Simulation summary

## K6Au2SeS3 (space group R3)
hybrid DFT (HSE06) results
remark: doubtful: it includes the strain energy of another functional's geometry
energy of mixing from K3AuSe2 and K3AuS2 in the R-3c structure: 1.448 meV/atom